Computed values

| crystal | symmetry | case | method | remark | result |
|---|---|---|---|---|---|
| Ti₅TaC₄Si₂ | No. 164 | neutral Si monovacancy, supercell size: 48 atoms | optB88-vdW | - | density of states within about 0.4 eV of the Fermi level 0.390 states/eV per atom |
| Al₃Co₂Si | No. 227 | neutral C in an interstitial position, supercell size: 24 atoms | mBEEF | - | density of states within about 0.4 eV of the Fermi level 0.435 states/eV per atom |
| ε-Ti2N | P42/mnm | - | LAK | - | density of states within about 0.4 eV of the Fermi level 0.451 states/eV per atom |
| MoTiSiC₃ | No. 156 | neutral Ti monovacancy (site 2 of 2), supercell size: 48 atoms | HSE12s | - | density of states within about 0.4 eV of the Fermi level 0.184 states/eV per atom |
| WNb₂TaP₄ | No. 25 | neutral Nb-on-W antisite, supercell size: 32 atoms | DFT-PBEsol | - | density of states within about 0.4 eV of the Fermi level 0.313 states/eV per atom |
| Ti2Al5 | P-1 | neutral Al-on-Ti antisite, 28-atom cell | BEEF-vdW | - | density of states within about 0.4 eV of the Fermi level 0.591 states/eV per atom |
| CoTaHf₃Zr | No. 44 | - | DFT-r2SCAN | - | density of states within about 0.4 eV of the Fermi level 0.875 states/eV per atom; spin polarisation near the Fermi level -2.03 %; largest spin moment on one atom 1.382 μB |
| AlTa₄C₃ | No. 194 | - | OFR2 | - | density of states within about 0.4 eV of the Fermi level 0.312 states/eV per atom |
| Bi2O2Te | I4/mmm | Li substituting for Bi, 1 in 10 | DFT-PBEsol | - | density of states within about 0.4 eV of the Fermi level 0.225 states/eV per atom |
| Ca2Pd3Ag | R-3m | neutral Pd vacancy, 24-atom cell | DFT-HSE06 | - | density of states within about 0.4 eV of the Fermi level 0.317 states/eV per atom |
| Mn2Co4ZnIn | P4/mmm | - | DFT-r2SCAN | - | density of states within about 0.4 eV of the Fermi level 0.927 states/eV per atom; spin polarisation near the Fermi level -46.52 %; largest spin moment on one atom 3.456 μB |
| La2Pd4Ge3Si | P-4m2 | neutral Ge vacancy (5-fold site), 30-atom cell | DFT-PBEsol | - | density of states within about 0.4 eV of the Fermi level 0.568 states/eV per atom |
| AlW₂V₃ | No. 123 | - | vdW-DF3-opt1 | - | density of states within about 0.4 eV of the Fermi level 0.860 states/eV per atom |
| Pd₂Pt₉Ru | No. 123 | - | DFT-r2SCAN | - | density of states within about 0.4 eV of the Fermi level 1.385 states/eV per atom |
| Cu3AsS4 | I-42m | Sb substituting for S, 1 in 16 | DFT-r2SCAN | - | density of states within about 0.4 eV of the Fermi level 0.258 states/eV per atom |
| Sc₅SiS₅ | No. 12 | - | optB88-vdW | - | density of states within about 0.4 eV of the Fermi level 0.231 states/eV per atom |
| Ag7Al3 | P-1 | Zn substituting for Al (next to 12 Ag), 1 in 9 | DFT-r2SCAN | - | density of states within about 0.4 eV of the Fermi level 0.261 states/eV per atom |
| ScHfTe4 | P2/m | - | r²SCAN+SOC | - | density of states within about 0.4 eV of the Fermi level 0.374 states/eV per atom |
| Si₈CGe₇ | No. 8 | neutral O in an interstitial position, supercell size: 32 atoms | DFT-PBEsol | - | density of states within about 0.4 eV of the Fermi level 0.112 states/eV per atom |
| IrBaGe₃ | No. 107 | Pb on the Ge site (4-fold site), substitution level 1/15 | DFT-r2SCAN | - | density of states within about 0.4 eV of the Fermi level 0.388 states/eV per atom |
| LaMg₆Ca | No. 187 | - | EV93 | - | density of states within about 0.4 eV of the Fermi level 0.745 states/eV per atom |
| In₃Au₁₃ | No. 187 | - | DFT-r2SCAN | doubtful | density of states within about 0.4 eV of the Fermi level 0.275 states/eV per atom |
| B2 CuPd | No. 221 | Mo on the Cu site, substitution level 1/16 | DFT-HSE06 | doubtful: a missing or small moment may come from starting with too little spin, or none | density of states within about 0.4 eV of the Fermi level 0.268 states/eV per atom |
| A15 Mo₃Ge | - | neutral Ge monovacancy, supercell size: 32 atoms | DFT-PBEsol | - | density of states within about 0.4 eV of the Fermi level 0.502 states/eV per atom |